1. CoPtAl2 intermetallic in P21: LDA (remark: doubtful: it includes the strain energy of another functional's geometry) energy of mixing from PtAl and CoAl in the P213 structure 36.67 meV/atom